Pca21 HfO2(110) on F-43m BN(110); r2SCAN+rVV10 with HSE06 band edges; band offset VBM(HfO2) − VBM(BN) -2.35 eV; band offset CBM(HfO2) − CBM(BN) -2.10 eV
β-quartz-type aluminum arsenate; G0W0 with spin-orbit coupling; calculated bandgap 8.12 eV